DFT results

CdLaLuO$_6$Si [R3, rhombohedral], same cell size and shape as MgLaLuSiO$_6$ | r2SCAN (remark: without LO-TO splitting) | maximum zone-center phonon frequency (no LO-TO splitting) 858 1/cm
CSi$_9$ [R3m, rhombohedral] | SevenNet-l3i5 (machine-learned potential) (remark: without LO-TO splitting) | maximum zone-center phonon frequency (no LO-TO splitting) 654 1/cm
HfSc$_2$Zn [P4/mmm, tetragonal] | rev-vdW-DF2 (remark: without LO-TO splitting) | maximum zone-center phonon frequency (no LO-TO splitting) 200 1/cm
Mo$_5$Ta$_3$ [C2, monoclinic] | PET-OMAD-S (machine-learned potential) (remark: without LO-TO splitting) | maximum zone-center phonon frequency (no LO-TO splitting) 261 1/cm
CdCl$_6$CsRbSn [R3, rhombohedral] | r2SCAN (remark: without LO-TO splitting) | maximum zone-center phonon frequency (no LO-TO splitting) 265 1/cm
NaKHgTe [F-43m] | PBEsol (remark: without LO-TO splitting) | maximum zone-center phonon frequency (no LO-TO splitting) 138 1/cm
Ba$_2$O$_6$PdY [Fm$\bar{3}$m, cubic] | PBEsol (remark: without LO-TO splitting) | maximum zone-center phonon frequency (no LO-TO splitting) 720 1/cm
Tl2Ga2Se3Te [R3m], +1.6% biaxial strain in the (0001) plane | r2SCAN+D3(BJ) (remark: without LO-TO splitting) | maximum zone-center phonon frequency (no LO-TO splitting) 279 1/cm